According to r2SCAN meta-GGA, triclinic K(O2)4 (P1) has a field gradient Vzz (K) of 0.86 ×10²¹ V/m², a field gradient's asymmetry (K) of 0.87, a quadrupole coupling size (K) of 1.25 MHz and a highest NQR line (K) of 0.698 MHz. According to r2SCAN meta-GGA, monoclinic BiCrO4F (C2/m) has a field gradient Vzz (Bi) of -8.06 ×10²¹ V/m², a field gradient's asymmetry (Bi) of 0.70, a quadrupole coupling size (Bi) of 82.3 MHz, a highest NQR line (Bi) of 13.2 MHz, a field gradient Vzz (Cr) of 2.31 ×10²¹ V/m² and a field gradient's asymmetry (Cr) of 0.41. At the r2SCAN meta-GGA level, tetragonal SrYIn (P4/nmm) shows a field gradient Vzz (In) of 9.20 ×10²¹ V/m², a field gradient's asymmetry (In) of 0.00, a quadrupole coupling size (In) of 172 MHz and a highest NQR line (In) of 28.6 MHz. According to r2SCAN meta-GGA, orthorhombic SrIrCuAl5 (Imm2) has a field gradient Vzz (Sr) of 6.76 ×10²¹ V/m², a field gradient's asymmetry (Sr) of 0.21, a quadrupole coupling size (Sr) of 49.8 MHz, a highest NQR line (Sr) of 8.28 MHz, a field gradient Vzz (Cu) of 1.08 ×10²¹ V/m² and a field gradient's asymmetry (Cu) of 0.45. At the r2SCAN meta-GGA level, rhombohedral In15SnO24 (R-3) shows a field gradient Vzz (Sn) of 7.29 ×10²¹ V/m² and a field gradient's asymmetry (Sn) of 0.00. At the r2SCAN meta-GGA level, tetragonal Na2HI (P4/nmm) shows a field gradient Vzz (H) of -0.017 ×10²¹ V/m², a field gradient's asymmetry (H) of 0.00, a quadrupole coupling size (H) of 0.0012 MHz, a highest NQR line (H) of 0.0009 MHz, a field gradient Vzz (I) of -2.02 ×10²¹ V/m² and a field gradient's asymmetry (I) of 0.00. At the r2SCAN meta-GGA level, tetragonal ZrTiInAl (P4mm) shows a field gradient Vzz (Al) of -2.63 ×10²¹ V/m², a field gradient's asymmetry (Al) of 0.00, a quadrupole coupling size (Al) of 9.33 MHz and a highest NQR line (Al) of 2.80 MHz. At the r2SCAN meta-GGA level, tetragonal Nb4MoIr5 (P4/mmm) shows a field gradient Vzz (Mo) of 2.67 ×10²¹ V/m², a field gradient's asymmetry (Mo) of 0.00, a quadrupole coupling size (Mo) of 1.42 MHz and a highest NQR line (Mo) of 0.425 MHz.